Calculated properties

[LDA] PbSe₂Zn (R3m): effective mass of electrons = 0.21 m_e
[r²SCAN] Ca2Bi2O7 (P-1): effective mass of electrons = 0.35 m_e
[GGA-PBEsol] Cl₄Na₂Pb (Cmmm) (remark: doubtful): effective mass of electrons = 0.67 m_e
[r2SCAN+rVV10] Cl₆GeRbSc (P312) (remark: doubtful): effective mass of electrons = 8.67 m_e